Simulation summary

| Formula | Case | Theory | P–oxo bond length (avg.) [Å] | Mean P–O(hydroxido) bond length [Å] | Mean count of donated hydrogen bonds to outer-sphere water | Mean number of hydrogen bonds donated to the solute by outer-shell water molecules |
|---|---|---|---|---|---|---|
| water-solvated [PO(OH)3] complex | tetrahedral, singlet | B3LYP-D4/C-PCM with 12 explicit outer waters | 1.493 | 1.568 | 3 | 4.7 |